According to r²SCAN, NaBaNb2O6(211) [Fm-3m] has a work function of 2.88 eV.
At the r²SCAN level, the (001) surface of Ta2Nb6B [Cmcm] shows a work function of 3.56 eV.